Relaxed structures from a DFT study of the reaction Ni(CH2CHCH2)(Cp)* → Ni(Cp)* + CH2CHCH2* on Si-terminated NiSi2(111) precovered with 2.6 N(CH3)2 per nm²

They can include metastable forms and reference structures, such as a clean host or a free molecule. Learned potentials proposed many of the starting structures, and made any amorphous part.

A slab (C6H18N3Ni36Si72), relaxed in rev-vdW-DF2 with the first 54 atoms held:
135
Lattice="11.5344 0 0 -5.7672 9.9891 0 0 0 30" pbc="T T F"
Si 0 2.22 6
Si 3.845 2.22 6
Si 7.69 2.22 6
Si -1.922 5.55 6
Si 1.922 5.55 6
Si 5.767 5.55 6
Si -3.845 8.879 6
Si 0 8.879 6
Si 3.845 8.879 6
Ni 1.922 1.11 6.785
Ni 5.767 1.11 6.785
Ni 9.612 1.11 6.785
Ni 0 4.44 6.785
Ni 3.845 4.44 6.785
Ni 7.69 4.44 6.785
Ni -1.922 7.769 6.785
Ni 1.922 7.769 6.785
Ni 5.767 7.769 6.785
Si 0 0 7.57
Si 3.845 0 7.57
Si 7.69 0 7.57
Si -1.922 3.33 7.57
Si 1.922 3.33 7.57
Si 5.767 3.33 7.57
Si -3.845 6.659 7.57
Si 0 6.659 7.57
Si 3.845 6.659 7.57
Si 1.922 1.11 9.139
Si 5.767 1.11 9.139
Si 9.612 1.11 9.139
Si 0 4.44 9.139
Si 3.845 4.44 9.139
Si 7.69 4.44 9.139
Si -1.922 7.769 9.139
Si 1.922 7.769 9.139
Si 5.767 7.769 9.139
Ni 0 0 9.924
Ni 3.845 0 9.924
Ni 7.69 0 9.924
Ni -1.922 3.33 9.924
Ni 1.922 3.33 9.924
Ni 5.767 3.33 9.924
Ni -3.845 6.659 9.924
Ni 0 6.659 9.924
Ni 3.845 6.659 9.924
Si 0 2.22 10.709
Si 3.845 2.22 10.709
Si 7.69 2.22 10.709
Si -1.922 5.55 10.709
Si 1.922 5.55 10.709
Si 5.767 5.55 10.709
Si -3.845 8.879 10.709
Si 0 8.879 10.709
Si 3.845 8.879 10.709
Si -1.893 3.311 12.286
Si 1.956 3.312 12.28
Si 5.801 3.311 12.283
Si -3.813 6.637 12.278
Si 0.03 6.639 12.275
Si 3.88 6.641 12.28
Si -5.737 9.972 12.277
Si -1.89 9.974 12.276
Si 1.956 9.972 12.277
Ni 0.035 2.201 13.049
Ni -3.81 8.858 13.048
Ni 3.881 2.201 13.057
Ni 7.721 2.196 13.053
Ni -1.889 5.534 13.054
Ni 1.958 5.533 13.052
Ni 5.804 5.528 13.054
Ni 0.035 8.859 13.051
Ni 3.878 8.86 13.055
Si 1.959 1.09 13.849
Si 5.802 1.093 13.855
Si 9.649 1.094 13.854
Si 0.033 4.421 13.851
Si 3.883 4.423 13.853
Si 7.726 4.412 13.859
Si -1.887 7.745 13.855
Si 1.963 7.748 13.853
Si 5.798 7.744 13.852
Si -3.79 8.834 15.426
Si 0.055 8.85 15.432
Si 0.062 2.194 15.453
Si 3.903 2.202 15.469
Si 7.751 2.185 15.483
Si -1.869 5.508 15.466
Si 1.976 5.525 15.463
Si 5.824 5.508 15.487
Si 3.895 8.845 15.463
Ni 1.983 1.066 16.143
Ni 5.82 1.081 16.142
Ni 9.675 1.08 16.143
Ni 0.051 4.408 16.126
Ni 3.888 4.416 16.119
Ni 7.75 4.404 16.132
Ni 1.971 7.749 16.131
Ni 5.822 7.737 16.142
Ni -1.866 7.735 16.155
Si 1.979 3.31 16.904
Si -3.801 6.612 16.898
Si 0.068 6.622 16.886
Si -1.863 9.949 16.853
Si -5.709 9.96 16.858
Si 1.975 9.962 16.908
Si -1.871 3.268 17.02
Si 5.855 3.304 17.012
Si 3.925 6.624 17.007
N 5.736 3.295 18.748
H 4.334 1.717 18.803
N -1.815 3.336 18.76
H -1.947 5.445 18.801
N 3.807 6.683 18.751
H 2.365 5.144 18.856
H 9.762 1.257 19.085
H 7.168 4.802 19.055
H 5.256 8.185 19.056
C 4.703 2.54 19.433
C -1.616 4.607 19.434
C 2.707 6.019 19.431
C 4.367 7.765 19.547
C 9.947 2.193 19.629
C 6.385 4.268 19.608
H 1.84 6.697 19.573
H 3.838 3.177 19.704
H -0.551 4.774 19.69
H 3.632 8.581 19.703
H -0.547 2.175 20.012
H 5.66 5.014 19.986
H 5.111 2.098 20.36
H -2.203 4.637 20.369
H 3.035 5.67 20.427
H 9.266 2.235 20.499
H 6.848 3.76 20.475
H 4.663 7.383 20.541
